Crystal & Space group & Functional & Result \\
\hline
Ba2 Pt4 Sb3 Sr1 & P4̄m2 & r2SCAN+rVV10 & 5p-projected electron count per Ba site in the occupied bands 6.0; centroid of the occupied Ba 5p PDOS (EF = 0) -13.71 eV; 5d-projected electron count per Pt site in the occupied bands 9.3; centroid of the occupied Pt 5d PDOS (EF = 0) -3.23 eV; 5s-projected electron count per Sb site in the occupied bands 1.7; centroid of the occupied Sb 5s PDOS (EF = 0) -9.95 eV \\
YRhSn & P-62m & r2SCAN & real relative permittivity (n² − k²) at 633 nm 9.8; ε2 at 633 nm 16 \\